[rev-vdW-DF2] amorphous InGaZnO4 with 6.9 OH per nm², band of the O-H stretch of OH bonded to Ga (one mode per cell), 1.2 nm² cell (remark: not checked against measurements; one small patch, and a learned potential made the glass): IR intensity per cell with the field normal to the surface = 3.5 km/mol
[r²SCAN] α-quartz SiO2 in P3221, Al on Si's site, in its lowest form at each charge (remark: the supercell may bias an open shell's anisotropy; not checked against measurements): minimum eigenvalue of the elastic dipole tensor P(q = +1), electron chemical potential at the VBM (positive for a defect that expands the host) = 0.6 eV, middle eigenvalue of the elastic dipole tensor, charge state +1, EF at the valence band maximum (positive for lattice expansion) = 2.2 eV, maximum eigenvalue of the elastic dipole tensor Pij for q = +1 and EF = E_VBM (positive = expansive) = 4.0 eV
[transition-state theory on optB88-vdW//r2SCAN+rVV10] amorphous HfO2 with 6.7 OH/nm², reaction Hf(NMe2)4 → HfC8H24N4(H)* (in which the surface's O-H bond parts, with what it took from the surface in brackets; Hf(NMe2)4 = tetrakis(dimethylamido)hafnium) at a full inhibitor layer of hexanethiol (bound by HexSH + OH* → C6H13S* + H2O; 4.2 per nm²), 1.19 nm² surface unit cell, gas-phase pressure of 10 Pa (remark: not checked against measurements; one patch of a glass that a learned potential made; other bonds change too; with estimated vibrations): base-10 logarithm of the reverse rate coefficient in s⁻¹ at 250 °C = -0.3
[r2SCAN+rVV10] silicon (001) (clean, 2x1 reconstruction), gain peak (mostly the Ge-H stretch of GeH bonded to three Si) in the infrared difference spectrum (after less before, reacting groups only, field normal to the surface, 20 cm-1 line width) of the step SiH4(g) → SiH3* + H* (at neighbouring atoms of two dimers in one row (bare Ge and bare Ge)), 2.4 nm² supercell (remark: not checked against measurements; this method's intensities are noisy on Si and Ge, and weak ones by twofold or more; the product may have lower forms): gain in integrated IR intensity per cell, taken as that of one line of matching height = 19 km/mol
[r2SCAN ΔSCF on r2SCAN+rVV10 geometries] amorphous Al2O3 with 7.2 OH groups/nm², Si atom (bonded to 2 N and 2 C) of intact adsorbed SiMe2(NMe2)2, 0.90 nm⁻² coverage (remark: not checked against measurements; one small patch, and a learned potential made the glass; the surface is metastable, as it has a lower form): silicon 2p3/2 binding energy minus that of silicon bonded to 2 nitrogen and 2 carbon atoms in gaseous SiMe2(NMe2)2 = 0.99 eV, initial-state part of the Si 2p3/2 shift (relative to Si bonded to 2 N and 2 C in gaseous SiMe2(NMe2)2) = 1.82 eV, final-state (screening) part of the Si 2p3/2 shift (relative to Si bonded to 2 N and 2 C in gaseous SiMe2(NMe2)2) = -0.83 eV
[RPBE//r2SCAN+rVV10] bare Ru(0001), reaction NH3 → NH2* + H*, 1.01 nm² cell (remark: not checked against measurements): reaction energy to the adsorbed products, relative to the separated reactants = -0.62 eV